At the RPBE on r2SCAN+rVV10 geometries level, a shorted capacitor of tetragonal (P4mm) BaTiO3 (001) between RuO2-ended SrRuO3(001) electrodes (17 cation planes thick, ending in BaO, cubic perovskite SrRuO3 strained to fit the film, abrupt single-domain model, with Pb in place of all the outermost cations at its top interface) (remark: not checked against measurements) shows a ΔE (P_up state minus P_down state) of 0.04 J/m^2.
At the r2SCAN+rVV10 level, a P4mm PbTiO₃(001) ferroelectric capacitor with RuO₂-terminated SrRuO₃(001) top and bottom electrodes in short circuit (17 cation planes thick, ending in PbO, cubic perovskite SrRuO3 strained to fit the film, abrupt single-domain model, with Sr in place of all the outermost cations at its top interface) (remark: not checked against measurements) shows a ΔE (P_up state minus P_down state) of -0.10 J/m^2.
At the PBEsol with a finer k-mesh on r2SCAN+rVV10 geometries level, a short-circuited TiC(001)/KNbO₃(001)/TiC(001) heterostructure with KNbO₃ in the tetragonal P4mm phase (16 cation planes thick, ending in NbO2 below and KO above, rock-salt TiC strained to fit the film, abrupt single-domain model) (remark: not checked against measurements; the electrode is strained by up to 8.1%) shows a ΔE (P_up state minus P_down state) of -0.09 J/m^2.
According to PBEsol with a finer k-mesh on r2SCAN+rVV10 geometries, a shorted capacitor of polar (Pca21) Hf0.5Zr0.5O2 (001) between Mo(110) electrodes (8 cation planes thick, ordered alloy, bcc Mo strained to fit the film, abrupt single-domain model, polarization counted from cubic fluorite, with W in place of all the outermost cations and 1 O added for each outermost cation at its top interface) (remark: not checked against measurements) has a ΔE (P_up state minus P_down state) of -0.45 J/m^2.
According to spin-polarized r2SCAN+rVV10 on geometries relaxed without spin, an MFM capacitor at 0 V (ferroelectric: tetragonal P4mm KNbO₃ (001), both electrodes: Al (001)) (16 cation planes thick, ending in NbO2 below and KO above, fcc Al strained to fit the film, abrupt single-domain model) (remark: not checked against measurements; an electrode reconstructed) has a ΔE (P_up state minus P_down state) of 0.03 J/m^2.
According to PBEsol on r2SCAN+rVV10 geometries, an MFM capacitor at 0 V (ferroelectric: tetragonal P4mm PbTiO₃ (001), both electrodes: Pt (001)) (16 cation planes thick, ending in TiO2 below and PbO above, fcc Pt strained to fit the film, abrupt single-domain model) (remark: not checked against measurements) has a ΔE (P_up state minus P_down state) of -0.95 J/m^2.
According to PBEsol with a finer k-mesh on r2SCAN+rVV10 geometries, (001)-oriented polar orthorhombic Hf₀.₅Zr₀.₅O₂ (space group Pca2_1) between short-circuited (110)-oriented tungsten electrodes (8 cation planes thick, ordered alloy, bcc W strained to fit the film, abrupt single-domain model, polarization counted from cubic fluorite, with Nb in place of all the outermost cations and 1/2 O added for each outermost cation at its top interface) (remark: not checked against measurements) has a ΔE (P_up state minus P_down state) of -0.59 J/m^2.
According to RPBE on r2SCAN+rVV10 geometries, a zero-bias junction of FE Hf₀.₅Zr₀.₅O₂(001) (Pca2_1) with Ti-terminated TiN(111) on both sides (8 cation planes thick, ordered alloy, rock-salt TiN strained to fit the film, abrupt single-domain model, polarization counted from cubic fluorite, with 1 O added for each outermost cation at its top interface) (remark: not checked against measurements) has a ΔE (P_up state minus P_down state) of -0.23 J/m^2.